Computed values

Task: estimate the r2SCAN+D3(BJ) result for Mo4S6TeSe (space group P1).
Answer: heat of formation -0.91 eV atom⁻¹

Task: estimate the PET-MAD-S 1.6 (machine-learned potential) result for HfAs (space group Cmcm).
Answer: heat of formation -1.04 eV atom⁻¹

Q: What does HSE06 hybrid DFT give for Ag$_6$Mg$_7$Rh$_2$Sc (space group I4mm, tetragonal)?
A: The heat of formation is -0.40 eV atom⁻¹.

Q: What does PET-OMat-S (machine-learned potential) give for Ti5GaSb2 (space group I4/mcm)?
A: The heat of formation is -0.53 eV atom⁻¹.

Q: What does BLYP give for MgPd$_3$Sc$_2$ (space group P4/mmm, tetragonal) (remark: doubtful: it includes the strain energy of another functional's geometry)?
A: The heat of formation is -0.90 eV atom⁻¹.

Q: What does DFT (PBEsol) give for Al$_2$As$_3$BIn$_2$N$_2$ (space group Pm, monoclinic)?
A: The heat of formation is -0.15 eV atom⁻¹.

Q: What does MACE-MPA-0 (machine-learned potential) give for Ir$_7$La$_3$Rh$_2$ (space group R$\bar{3}$m, rhombohedral)?
A: The heat of formation is -0.57 eV atom⁻¹.

Q: What does r2SCAN+D3(BJ) give for an isolated sheet of MoS$_4$V (space group C2/m, monoclinic) (1 ML)?
A: The heat of formation is -0.95 eV atom⁻¹.

Q: What does r2SCAN+D3(BJ) give for HfSe$_4$TaTe$_2$Zr (space group Cm, monoclinic)?
A: The heat of formation is -1.13 eV atom⁻¹.

Task: estimate the DFT (PBEsol) result for Co2Cu4AgAl (space group Pmm2).
Answer: heat of formation 0.06 eV atom⁻¹

Q: What does r2SCAN meta-GGA give for YInCu2Sn2S6 (space group C2)?
A: The heat of formation is -0.84 eV atom⁻¹.

Q: What does SevenNet-0+D3(BJ) (machine-learned potential) give for calcium titanate-type magnesium aluminum oxide?
A: The heat of formation is -3.02 eV atom⁻¹.
Measurements on MgAl2O4 (spinel, Fd-3m) find a formation enthalpy of -2303.6 kJ/mol, or -3.4107 eV/atom (298 K).

Q: What does WC give for Hf$_2$PtSi$_3$ (space group Fmmm, orthorhombic) (remark: doubtful: it includes the strain energy of another functional's geometry)?
A: The heat of formation is -0.72 eV atom⁻¹.

Task: estimate the r2SCAN meta-GGA result for SrCO3 (space group P21/m).
Answer: heat of formation -2.47 eV atom⁻¹
When SrCO3 (Pnma) is measured, the formation enthalpy is -1220.1 kJ/mol (298 K).

Q: What does DFT (PBEsol) give for Mn$_4$P$_2$Sc (space group P4$_2$/mnm, tetragonal)?
A: The heat of formation is -0.83 eV atom⁻¹.

Q: What does LAK give for Na$_2$Pb$_2$S$_3$ (space group C2/m, monoclinic) (remark: doubtful: it includes the strain energy of another functional's geometry)?
A: The heat of formation is -1.00 eV atom⁻¹.

Task: estimate the HSE06 hybrid DFT result for Ge$_2$NbSi$_4$W$_2$ (space group I4mm, tetragonal) (remark: doubtful: it includes the strain energy of another functional's geometry).
Answer: heat of formation -0.30 eV atom⁻¹

Q: What does r2SCAN+D3(BJ)-ATM give for Cs2Hg3Sn2S8 (space group P-1)?
A: The heat of formation is -0.73 eV atom⁻¹.

Q: What does r2SCAN meta-GGA give for AsBaF (space group C2/m, monoclinic)?
A: The heat of formation is -2.49 eV atom⁻¹.

Task: estimate the DFT (PBEsol) result for Ag$_2$GeK$_2$Se$_4$ (space group Fddd, orthorhombic).
Answer: heat of formation -0.60 eV atom⁻¹

Task: estimate the rMS-RPBEl result for MoO$_2$Sc (space group R$\bar{3}$m, rhombohedral) (remark: doubtful: it includes the strain energy of another functional's geometry).
Answer: heat of formation -1.90 eV atom⁻¹

Task: estimate the BEEF-vdW result for Br$_2$Cl$_2$Zr (space group P2/c, monoclinic).
Answer: heat of formation -1.80 eV atom⁻¹

Task: estimate the HSE06 hybrid DFT result for Mo$_9$NbTa$_2$ (space group Immm, orthorhombic).
Answer: heat of formation -0.11 eV atom⁻¹

Q: What does DFT-LDA give for C14 Laves phase BaMg$_2$ (remark: doubtful: it includes the strain energy of another functional's geometry)?
A: The heat of formation is -0.13 eV atom⁻¹.
Experimentally, it has a formation enthalpy of -6.4 kJ/mol, or -0.022 eV/atom (Laves phase).